Simulation summary

| Formula | Space group | Case | Theory | D(E) averaged from about 0.2 eV below to about 0.2 eV above E_F [states/eV per atom] |
|---|---|---|---|---|
| Au3Ag7 | C2/m, #12 | (1 1 0) face, 7.8 Å thick layer | HSE06 | 0.260 |